Formula & Symmetry & System & Method & Remark & Result \\
\hline
VPd2NiGe2(100) slab & P21/m & 12.4 Å thick & PBEsol & - & density of states within about 0.2 eV of the Fermi level 0.711 states/eV per atom \\
TiTa2W4(001) slab & C2/m & 7.1 Å thick & PBEsol & - & density of states within about 0.2 eV of the Fermi level 1.017 states/eV per atom \\
Mg3HfNi4 & P4/mmm & (110) surface, 4.3 Å film & PBEsol & - & density of states within about 0.2 eV of the Fermi level 0.616 states/eV per atom \\
Zr4Zn2S(100) slab & C2/m & 4.4 Å thick & LDA & - & density of states within about 0.2 eV of the Fermi level 1.229 states/eV per atom \\
Ti4InBiN2 & P-6m2 & - & PBEsol & - & density of states within about 0.2 eV of the Fermi level 0.651 states/eV per atom \\
CaSbF6(10-10) slab & R-3 & 8.7 Å thick & HSE06 & doubtful: the cells may differ in a second way, such as a distortion that only some of them made, so their differences needn't come from the stated change & density of states within about 0.2 eV of the Fermi level 0.134 states/eV per atom \\
MgScCu2Ga2(11-20) slab & P-3m1 & 10.6 Å thick & vdW-DF3-opt1 & - & density of states within about 0.2 eV of the Fermi level 0.508 states/eV per atom \\
ZrTiN & Pmmn & - & LDA & - & density of states within about 0.2 eV of the Fermi level 0.777 states/eV per atom \\
NiAgSe3 & - & (010)-oriented film, film thickness ~12 Å, plane indexed on the ordered lattice & HSE06 & - & density of states within about 0.2 eV of the Fermi level 0.336 states/eV per atom \\
ZrNiBi & F-43m & - & r2SCAN+rVV10 & - & density of states within about 0.2 eV of the Fermi level 0.600 states/eV per atom; mean Fermi velocity 4.765 10⁵ m/s \\
CaScB4(11-20) slab & P6/mmm & 9.5 Å thick & HSE06 & - & density of states within about 0.2 eV of the Fermi level 0.179 states/eV per atom \\
Ni2Zr2Ge3(010) slab & Cmcm & 8.5 Å thick & HISS & - & density of states within about 0.2 eV of the Fermi level 0.342 states/eV per atom \\
Y2Ni3 & Cmce & (110) surface, 4.4 Å film & HSE06 & - & density of states within about 0.2 eV of the Fermi level 0.398 states/eV per atom \\
La2Ni2Ag & P4/mbm & - & HISS & - & density of states within about 0.2 eV of the Fermi level 0.525 states/eV per atom \\
MoRu3Al2(101) slab & P4/mmm & 8.5 Å thick & r²SCAN & - & density of states within about 0.2 eV of the Fermi level 0.690 states/eV per atom \\
In5As2Sb3 & R-3m & (11-20) surface, 6.1 Å film & r²SCAN & - & density of states within about 0.2 eV of the Fermi level 0.491 states/eV per atom \\
ScHfIrCu(110) slab & F-43m & 4.5 Å thick & vdW-DF3-opt2 & - & density of states within about 0.2 eV of the Fermi level 0.964 states/eV per atom \\
Ta5Pt(010) slab & Cmmm & 13.5 Å thick & r²SCAN & - & density of states within about 0.2 eV of the Fermi level 0.973 states/eV per atom \\
Nb2MoCo(110) slab & Fm-3m & 4.4 Å thick & PBEsol & - & density of states within about 0.2 eV of the Fermi level 1.615 states/eV per atom; spin polarisation near the Fermi level 5.43 %; largest spin moment on one atom 0.144 μB \\
Ni3In & P63/mmc & (0001) surface, 4.2 Å film & HSE06 & - & density of states within about 0.2 eV of the Fermi level 0.345 states/eV per atom; spin polarisation near the Fermi level -12.65 %; largest spin moment on one atom 0.969 μB \\
FePd6Au5(010) slab & Cmmm & 11.9 Å thick & r²SCAN & - & density of states within about 0.2 eV of the Fermi level 0.495 states/eV per atom; spin polarisation near the Fermi level -28.84 %; largest spin moment on one atom 3.662 μB \\
NiCu & - & (001)-oriented film, ~12 Å thick, outermost Cu replaced by Ag & HSE06 & - & density of states within about 0.2 eV of the Fermi level 0.205 states/eV per atom; spin polarisation near the Fermi level -15.09 %; largest spin moment on one atom 0.989 μB \\
SrCaAuAg & F-43m & - & r²SCAN & - & density of states within about 0.2 eV of the Fermi level 0.682 states/eV per atom; mean Fermi velocity 6.426 10⁵ m/s; shear modulus (Hill average) 16.06 GPa; Young's modulus (Hill average) 42.74 GPa; elastic constant C11 64.30 GPa; elastic constant C12 30.94 GPa \\
Ca2Au6Sb & - & (10-10)-oriented film, ≈11-Å-thick layer with the outermost Au substituted by Ag, indices in the ordered crystal's lattice basis & r²SCAN & - & density of states within about 0.2 eV of the Fermi level 0.359 states/eV per atom \\